At the r2SCAN+rVV10 level, In substituting for Cr in Ba2ZrCrO6 [Fm-3m] (1 in 4) shows a density of states within about 0.4 eV of the Fermi level of 0.178 states/eV per atom, a spin polarisation near the Fermi level of 95.76 %, a net spin moment of the cell of 5 μB and a largest spin moment on one atom of 1.583 μB. According to HSE06, InNb8 [I4/mmm] has a density of states within about 0.2 eV of the Fermi level of 0.810 states/eV per atom. At the HLE17 level, AlGaBP3 [P3m1] shows a computed widest gap near the Fermi level of 1.437 eV and a computed gap between filled and empty levels of 1.437 eV. According to PBEsol, a ζ-Fe2N-type CV2(0 0 1) slab (t_film = 7.5 Å) has a surface energy of 3.58 J/m2. According to HSE06, a Bi2HgRb2Cs2(11-20) slab [R-3m] (t_film = 15.9 Å) has an electron affinity of 2.26 eV. At the r2SCAN+SOC level, the Pb(Sn) defect in SnAg2MgSe4 [I-4] (site fraction 1/4) (remark: doubtful: it includes the strain energy of another functional's geometry) shows a substitution energy of 0.85 eV. At the r2SCAN+D3(BJ) level, Ta2PTe7I2 [P1] (close pair) shows an interaction energy of the pair (negative for attraction) of -0.566 eV. According to HSE06, Pd8YSr3 [Cm] has a density of states within about 0.4 eV of the Fermi level of 0.350 states/eV per atom. According to PBEsol, the Vac(La)^0 defect in ZnLa2Ca [P4/mmm] (32 atoms per supercell, pure elements as reference) has a formation energy of 1.49 eV. At the PBEsol level, an orthorhombic GdF3(0 1 0) slab (t_film = 7.0 Å) shows an electron affinity of 4.40 eV. At the PBEsol level, Zn2Cd3Se2Te3 [Imm2] shows a lowest optical phonon at the zone centre (negative if imaginary) of 27.37 cm⁻¹. According to HSE06, a GaYSe2(11-20) slab [R-3m] (t_film = 8.1 Å) has a surface energy of 0.59 J/m2. At the SevenNet-0 (machine-learned potential) level, Sc4Ru3Co [I4/mmm] shows a shear modulus (Hill average) of 41.51 GPa, a Young's modulus (Hill average) of 114.2 GPa, an elastic constant C11 of 205.8 GPa, an elastic constant C12 of 136.3 GPa, an elastic constant C13 of 118.2 GPa and an elastic constant C33 of 219.1 GPa. According to r2SCAN, Ag3GeTe4 [Pmn21] has a volume of 31.0 Å³/atom. At the HSE12s level, an Al2In3Ti3(10-10) slab [P-62m] (t_film = 6.4 Å) (remark: doubtful: it includes the strain energy of another functional's geometry) shows a surface energy of 1.44 J/m2. At the r2SCAN+SOC level, the Cd(In) defect (3-fold site) in In2S [R-3m] (site fraction 1/16) shows a substitution energy of -0.20 eV.